Simulation summary

MPB, on r2SCAN with the gap of HSE06 run on sinoite (N₂OSi₂) finished: minimum center-to-center spacing of two waveguides at a wavelength of 532 nm = 1351 nm
MPB, on r2SCAN with the gap of HSE06 run on YAuO3 (space group Pbcm) finished: minimum center-to-center spacing of two waveguides at a wavelength of 532 nm = 640 nm